Computed values

[GGA-PBEsol] Cu₄In₃AlO₈ (C2/m, no. 12), +1.5% biaxial strain parallel to (001), zero out-of-plane strain: average nearest-neighbor distance = 1.921 Å, smallest first-neighbour distance of copper = 1.833 Å, d_max from Cu to its first coordination shell = 1.891 Å